We ran r²SCAN ΔSCF on r²SCAN+rVV10 geometries on a Mo atom (bonded to 4 N, and to 3 Ru of the surface) of intact adsorbed Mo(NMe2)4 on bare Ru(0001) (coverage 0.99 per nm²) (remark: not checked against measurements; less sure for a transition metal in a compound) and found that its core-level Mo 3d5/2 binding-energy shift (relative to Mo bonded to 4 N in gaseous Mo(NMe2)4, after adding the adsorbate-free surface's work function) is 0.37 eV, its initial-state part of the Mo 3d5/2 shift (relative to Mo bonded to 4 N in gaseous Mo(NMe2)4, after adding the adsorbate-free surface's work function) is 3.57 eV and its final-state (screening) part of the Mo 3d5/2 shift (relative to Mo bonded to 4 N in gaseous Mo(NMe2)4, after adding the adsorbate-free surface's work function) is -3.20 eV. We ran hybrid DFT (HSE06) on a complex of a C-for-O substitution and an O vacancy defect in monoclinic ordered Hf₀.₅Zr₀.₅O₂ in No. 7 (polar orthorhombic phase, Hf and Zr in alternate (001) planes, charge -1, spin 1/2, on the O site with 1 Hf and 2 Zr at a mean 2.11 Å and the O site with 2 Hf and 2 Zr at a mean 2.19 Å, about C1 symmetry, nucleus: Zr with 6 O at 2.11 to 2.23 Å, with the most spin) (remark: this charge is never the stable one; the isotropic part lacks core polarization) and found that its axial hyperfine parameter b of ⁹¹Zr (defined by A∥ = a + 2b) is -17.6 MHz. We ran r²SCAN+rVV10 on Pt cluster with 4 atoms on Mo(110) (lowest-energy structure found, unreacted with the surface) (remark: this method missed its lab check) and found that its energy per atom to break the cluster up completely into isolated adatoms on the surface is 0.15 eV, its detachment energy of one atom to an isolated adatom is 0.27 eV, its E_f/atom, referenced to the bulk metal is -0.71 eV, its average binding energy per atom of the supported cluster, free-atom reference (positive = bound) is 6.82 eV and its dissociation energy into adsorbed 2-atom and 2-atom clusters is 0.46 eV. We ran DD-PBE0 on HSE06 geometries on an In-for-Hf substitution in monoclinic hafnia in No. 14 (charge +1, spin 1, about C1 symmetry, nucleus: Hf with 7 O at 2.04 to 2.20 Å, 2.14 Å from the atom with the most spin) (remark: a lower, rearranged state exists) and found that its Voronoi spin population of the atom is -0.016 electrons. We ran r²SCAN on r²SCAN+rVV10 geometries on a free-standing (110) film of 8 cation layers cut from polar orthorhombic (Pca21) ZrO2 (polar axis c, with 3 H2O taken up on each face per 37 Å² cell) (remark: the same calculation in r2SCAN+rVV10 missed its lab check) and found that its γ_surf (mean of both faces, relative to the crystal and free H2O at 0 K) is -0.37 J/m2 and its E_ads per H₂O on the clean slab (negative if exothermic) is -1.562 eV. We ran TASK on r²SCAN+rVV10 geometries on an MFM capacitor of tetragonal (P4mm) BaTiO₃ (001) with its Ru-terminated RuAl(001) top and bottom electrodes shorted (17 cation layers, TiO₂-terminated, CsCl-type RuAl strained to match the film, abrupt interfaces, single domain) (remark: the same calculation in r2SCAN+rVV10 missed its lab check; the electrode is strained by up to 5.9%; carriers spilled into the film in r2SCAN+rVV10, so barriers and fields reflect a pinned band edge, not the interface; includes any change in the interface's bonding) and found that its change in electron Schottky barrier height on polarization reversal (P away from minus toward the electrode) is 0.76 eV. When gaseous Ta(NtBu)(NEt2) (name: (tert-butylimido)(diethylamido)tantalum) is calculated with ωB97M-V//ωB97X-D3(BJ), the multiplicity of the electronic ground state is 1. When a C atom (in C6H18HfMgN3O; bonded to 3 H and N; one of 6 alike) of the adsorbed product of the step Mg-O-H* + Hf(NMe2)4 → Mg-O-Hf(NMe2)3* + HNMe2 (earlier: MgCp2 binds at O-H and loses Cp as CpH, then H2O replaces the grafted group's Cp with OH, releasing CpH) on low-cristobalite SiO₂ (101) facet terminated by single silanols at 4.9/nm² (at a coverage of 0.61/nm²) is calculated with PBEsol ΔSCF on r²SCAN+rVV10 geometries (remark: its lab check passed, but had no case like this; the product may have lower forms), the C 1s binding energy (referenced to the vacuum level of the adsorbate-free surface, calibrated to one measured line) is 291.39 eV.